Computed values

GGA-PBEsol predicts that the ruthenium iron iridium silicide RuFeIrSi (space group F-43m) has a lowest q = 0 optical phonon frequency ν_opt (minus sign if imaginary) of 186.9 cm-1.